loss of one H atom from adsorbed (CH3)3CNH2 to the Mo(110) surface, leaving CH3C(CH2)(CH3)NH2* and H*, at a fluorine precoverage of 10.7 atoms per nm², 1.12 nm² cell
functional: RPBE//rev-vdW-DF2
remark: the layer has a lower arrangement that the search missed; the layer rearranges into a higher form than its reference, and a lower one may exist; any barrier to entering the layer is left out
energy of the activated complex relative to the reactant in the gas phase: 0.87 eV

the reaction CF3CHO* → CF3CO* + H* on Ir(111) precovered with 2.9 I per nm², 1.03 nm² cell
functional: rev-vdW-DF2
remark: this method missed its lab check on clean surfaces' barriers; any barrier to entering the layer is left out; only an estimate, as no saddle converged
energy of the activated complex relative to the reactant in the gas phase: -1.08 eV

reaction Ru(CH2CHCH2)2(cod)* → Ru(CH2CHCH2)(CH2CHCH)(cod)* + H* on Ru(0001) precovered with 7.5 NH per nm², 1.59 nm² cell, cod: 1,5-cyclooctadiene
functional: RPBE//rev-vdW-DF2
remark: the layer has a lower arrangement that the search missed; any barrier to entering the layer is left out
energy of the activated complex relative to the reactant in the gas phase: 1.65 eV

the reaction HCOOH* → CHOH* + O* on Rh(111) precovered with 2.5 Me-amd per nm², 1.57 nm² cell, Me-amd: N,N'-dimethylacetamidinate
functional: rev-vdW-DF2
remark: this method missed its lab check on clean surfaces' barriers; the barrier may be too high, as the path starts above the reactants' lowest state; any barrier to entering the layer is left out
energy of the activated complex relative to the reactant in the gas phase: 0.17 eV

dissociation of adsorbed Si3H8 into adsorbed SiH3SiH2SiH2 and H on F-covered, Si-terminated tetragonal MoSi2(112) (14.5 F nm⁻²), 1.24 nm² cell
functional: RPBE//rev-vdW-DF2
remark: the layer has a lower arrangement that the search missed; the barrier may be far too high, as the path may not begin at the reactant's lowest pose; the surface itself rearranges; counts from the reactant's rearranged layer; the top may be too high, as its layer is in a higher form than the reactant's; may include a further rebuilding of the surface
energy of the activated complex relative to the reactant in the gas phase: 2.49 eV
ΔE_TS relative to the clean surface (gas-phase reference for both): 1.75 eV